First-principles data

Formula & Method & Result \\
\hline
Se_Si in the film at the a-Ti$_{0.50}$Si$_{0.50}$/Si interface (wide sample 1, site 8, coordination: 6 Ti, 2 Si) & r2SCAN (VASP, relaxed) & segregation energy with respect to a bulk site -1.76 eV; electron SBH shift -0.0207 eV; extra volume due to the impurity atom 1.93 Å^3 \\
Ga_Si at the a-Ti$_{0.33}$(Si,Ge)0.67/Si$_{0.5}$Ge$_{0.5}$ contact (sample 4, plane 4, site 1, neighbours: 1 Ge, 3 Si) & r2SCAN (VASP, unrelaxed) & segregation energy with respect to a bulk site -0.413 eV; electron SBH shift 0.732 eV \\